With r2SCAN+D4, we obtain for CN2S2Cl2 (P-1) a calculated band gap of 1.78 eV.
Calculations on Cs5Ni4O9 (Immm) with r2SCAN meta-GGA yield a calculated band gap of 0.00 eV.
With HSE06 hybrid DFT, we obtain for BaPtO3 (P63/mmc) a calculated band gap of 3.56 eV.
With HSE06 with spin-orbit coupling, we obtain for Rb2LiScSb2 (P-4m2) a calculated band gap of 1.75 eV.
Calculations on Pt2ZrAl (P63/mmc) with r2SCAN meta-GGA yield a calculated band gap of 0.00 eV.
With r2SCAN+U, we obtain for Cu4CrBr7 (F-43m) a calculated band gap of 0.00 eV.
Calculations on Ra(PF6)2 (P-4m2) with DD-r2SCANH with spin-orbit coupling yield a calculated band gap of 14.56 eV.
Calculations on ScIrInAl4 (P4/mmm) with r2SCAN meta-GGA yield a calculated band gap of 0.00 eV.
Calculations on Cs2SBr6 (Fm-3m) with DD-RSH-CAM with spin-orbit coupling yield a calculated band gap of 2.95 eV.
Calculations on MgBe4O5 (Cmc21) with r2SCAN meta-GGA yield a calculated band gap of 6.89 eV.
Calculations on Cs2KCd3P3 (P-62m) with HSE06 hybrid DFT yield a calculated band gap of 0.88 eV.
Calculations on RbTaS3 (Pna21) with HSE06 hybrid DFT yield a calculated band gap of 2.03 eV.